Computed values

r2SCAN gives Pd3IrGeSi3 in R3 (remark: without LO-TO splitting) a highest zone-center phonon of 277 cm-1. PBEsol predicts that Mg2WO5 in Cmcm has a hole mass (harmonic mean over directions) of 1.773 m_e. HSE06 predicts that GaB<sub>3</sub>AsBi<sub>3</sub> in Cm has a volume of 21 Å³/atom. r2SCAN predicts that RhCu7 in Fm-3m has an electron-phonon coupling constant λ of 0.147 and an electrons' mean free path at 300 K of 17.96 nm. PBEsol predicts that MgAg<sub>2</sub>SnS<sub>4</sub> in P-42m has a bulk modulus of 61 GPa. PBEsol predicts that Al4GeHfO10 in Amm2 has a volume of 11 Å³/atom. WC predicts that Y<sub>4</sub>ZnAl in P4/mmm has a density of states within about 0.2 eV of the Fermi level of 1.141 states/eV per atom. r2SCAN gives GeSi<sub>7</sub> in Amm2 a bulk modulus of 94 GPa. PBE0 gives AlZn<sub>2</sub>SbSO<sub>5</sub> in P1 a calculated smallest direct gap of 3.111 eV. PET-MAD-S 1.6 (machine-learned potential) predicts that Lu<sub>3</sub>InC<sub>2</sub>F<sub>4</sub> in Cm has a shear modulus (Hill average) of 53.54 GPa, a Young's modulus (Hill average) of 132.9 GPa, a Poisson's ratio (Hill average) of 0.241, a longitudinal speed of sound in a polycrystal of 4.204 km/s, a transverse speed of sound in a polycrystal of 2.455 km/s and an elastic Debye temperature of 337.7 K. optB88-vdW predicts that NbCoMo<sub>4</sub> in Cmm2 has a calculated band gap of 0.0 eV. BEEF-vdW predicts that Rh<sub>5</sub>Ni in P4/mmm (remark: without LO-TO splitting) has a highest zone-center phonon of 243 cm-1. r2SCAN gives Cs3Ga3SbAs2H3 in R3 a formation energy of -0.5 eV/atom. PBEsol predicts that InB<sub>3</sub>N<sub>4</sub> in P-43m has an electron effective mass of 0.92 m_e. r2SCAN gives orthorhombic BaZnTe2O7 in #40 (-2% equibiaxial strain in (001)) a lowest optical phonon at the zone centre (negative if imaginary) of 57.56 cm⁻¹. MEAM (force field) gives Pt7Ni in Fm-3m (+2% biaxial strain in the (001) plane) an energy relative to the unstrained cell of 8.083 meV/atom and a mean in-plane stress, positive in tension of 4.200 GPa. PBEsol predicts that Al<sub>3</sub>BN<sub>2</sub>P<sub>2</sub> in P-4m2 (+1.6% biaxial strain in the (001) plane) has a lowest optical phonon at the zone centre (negative if imaginary) of 167.4 cm⁻¹. PBEsol predicts that Sc<sub>2</sub>C in I4<sub>1</sub>/amd has a density of states within about 0.2 eV of the Fermi level of 0.761 states/eV per atom, a Drude plasma energy (mean over directions) of 1.958 eV, a Drude plasma energy (in the basal plane) of 1.909 eV, a Drude plasma energy (along c) of 2.050 eV, a resistivity times mean free path, ρλ (mean over directions) of 25.34 10⁻¹⁶ Ω m² and a resistivity times mean free path, ρλ (in the basal plane) of 23.23 10⁻¹⁶ Ω m². rVV10 predicts that TaHfMoS<sub>6</sub> in P3m1 (on the lattice of TaTiMoS6) has a mean distance to the nearest neighbour of 2.488 Å and a mean distance from the Hf site to its 6 nearest neighbours of 2.521 Å. LAK predicts that MgTiPdIn in P4mm has a calculated band gap of 0.0 eV. r2SCAN predicts that SrPbO2 in Pmmn (on the lattice of SrSnO2) has a mean distance to the nearest neighbour of 2.185 Å and a mean distance from the Pb site to its 2 nearest neighbours of 2.078 Å. HSE12s predicts that Sc<sub>2</sub>Ni<sub>2</sub>Si in Immm has a bulk modulus of 132 GPa. r2SCAN gives MgY<sub>3</sub>O in Pm-3m a volume of 23 Å³/atom. HSE06 gives MgLa2GeO6 in R-3 (at 5 GPa) a lattice constant a of 5.463 Å, a lattice constant c of 13.17 Å, a density of 6.889 g/cm³, a mean distance to the nearest neighbour of 1.999 Å, a shortest distance from La to its first shell of neighbours of 2.416 Å and a longest distance from La to its first shell of neighbours of 2.416 Å. MACE-MPA-0 (machine-learned potential) gives SrPbCdO<sub>2</sub>ICl in Cm (remark: without LO-TO splitting) a highest zone-center phonon of 467 cm-1. rev-vdW-DF2 predicts that Hf2N in Pnnm has a calculated band gap of 0.0 eV. LDA gives MgScNO in P4/mmm (+1.2% uniaxial strain along [001]) a calculated band gap of 0.7 eV. PBEsol gives Cd<sub>2</sub>AgAu<sub>5</sub> in I4/mmm a formation energy of -0.1 eV/atom. HSE06 predicts that Y<sub>2</sub>Sc<sub>6</sub>N in Fm-3m has a density of states within about 0.2 eV of the Fermi level of 1.231 states/eV per atom. Hartree-Fock predicts that In<sub>2</sub>Al<sub>2</sub>SeTe<sub>3</sub> in P3m1 (remark: doubtful) has a calculated smallest direct gap of 5.979 eV. PBEsol gives NaAcSbH in P-6m2 (-1% uniaxial strain along [0001]) a calculated band gap of 0.5 eV. PBEsol predicts that BaCaW<sub>2</sub>S<sub>8</sub> in I-4 (remark: doubtful) has a mean electronic relative permittivity of 6.804 and a long-wavelength refractive index (mean over directions) of 2.608.